DFT results

When Ta3W2MoN4 (space group Amm2) is calculated with r²SCAN, the magnetic moment is 0.0 μB per atom.

When AlZnON (space group I2₁2₁2₁) is calculated with r2SCANh, the calculated least direct gap is 3.42 eV, the density is 4.62 g/cm³ and the energy above competing phases is 15 meV/atom.

We ran r2SCAN+U on CuTlCs₂O₂ (space group C2/c) and found that its density is 5.79 g/cm³ and its energy above competing phases is 42 meV/atom.

We ran r²SCAN on W₄Re₈Al₈Si₁₅Bi₄Sb (space group I4/mmm) and found that its formation energy is -0.4 eV per atom.

When TiLi₂S₃ (space group R-3) is calculated with HSE06, the magnetic moment is 0.0 μB per atom.

When PtVB5As2P4O26 (space group P2) is calculated with r²SCAN, the calculated band gap is 1.2 eV.

We ran r²SCAN on La₂BiV₂O₁₂As (space group C2/c) and found that its magnetic moment is 0.0 μB per atom.

We ran r²SCAN on Zn₄PtNi₃ (space group P4/mmm) and found that its bulk modulus is 177 GPa.

When BiTlTe₂ (space group R3m) (temperature: 300, bands: hse06, carriers: electrons, doping: 19) is calculated with strained cells' stresses (r2SCAN+rVV10), the longitudinal modulus, as AMSET was given it is 55 GPa.

When TlF (space group P-3m1) is calculated with HSE06 with spin-orbit coupling where it matters, averaged at 300 K, over all directions, the mean hole mass in HSE06 is 2.76 mₑ.

When ScGa3N4 (space group Cm) is calculated with r²SCAN, the magnetic moment is 0.0 μB per atom.

When Ni₂PO₄F (space group P2₁/c) (temperature: 300) is calculated with Boltzmann equation in PET-OMat, on a structure that the potential relaxed and DFT didn't, the mean lattice thermal conductivity at 300 K by the Boltzmann equation in a learned potential is 1.22 W/(m K), the lattice thermal conductivity in its best direction at 300 K by the Boltzmann equation in a learned potential is 1.31 W/(m K), the lattice thermal conductivity in its worst direction at 300 K by the Boltzmann equation in a learned potential is 1.10 W/(m K), the ratio of the best direction's lattice thermal conductivity to the worst's at 300 K by the Boltzmann equation in a learned potential is 1.20, the mean lattice thermal conductivity with one isotope of each element at 300 K by the Boltzmann equation in a learned potential is 1.22 W/(m K) and the mean width of the phonons, as a share of their frequency, at 300 K by the Boltzmann equation in a learned potential is 5.86 %.

We ran r²SCAN on Al₃Cs₃OSe₄S(100) (space group P2₁/c) and found that its surface energy is 0.1 J/m².

When chalcopyrite LiInTe2 (space group I-42d) is calculated with r²SCAN, the formation energy is -0.8 eV per atom.

We ran r2SCAN+rVV10 on Bi₂₈Sn₁₁Sr₂₈Rb₄ (space group P23) and found that its bulk modulus is 28 GPa.

We ran r²SCAN on SnSc₃N (space group Pm-3m) and found that its shear modulus is 83 GPa and its Young's modulus is 201 GPa.

We ran r2SCAN+rVV10 on In₃NaRb₂Te₆ (space group Fmmm) and found that its calculated band gap is 1.2 eV.

When the (201) surface of TiRuSi (space group Pnma) is calculated with r²SCAN, the surface energy is 2.3 J/m².

When KSbS₂ (space group C2/c) is calculated with DD-RSH-CAM with spin-orbit coupling, the calculated excess of the least direct gap over the band gap by DD-RSH-CAM is 0.00 eV.

We ran r2SCAN+rVV10 on HgGeSb₂ (space group I-42d) and found that its magnetic moment is 0.0 μB per atom.

We ran r²SCAN on HfTaP2 (space group P63/mmc) and found that its volume is 17 Å³ per atom.

We ran r2SCAN+rVV10 on YTlSe₂(0001) (space group R-3m) and found that its ionization energy is 4.2 eV.

When BiSc₂Te (space group P-6m2) is calculated with r2SCAN+rVV10, the calculated band gap is 0.0 eV.

When CdZn7Se8 (space group F-43m) is calculated with strained cells' stresses (r2SCAN), the longitudinal modulus, as AMSET was given it is 99 GPa.